{"compound": "ordered Hf0.5Zr0.5STe0.5Se0.5", "system": "free-standing 2D crystal", "method": "DFT-PBEsol", "energy of mixing from HfZrS2Se2 and HfZrS2Te2 as such sheets [meV/atom]": 7.007}